crystal, space group, method, calculated band-gap energy [eV]
LiPdH₃, P6/mmm, r2SCAN, 0.00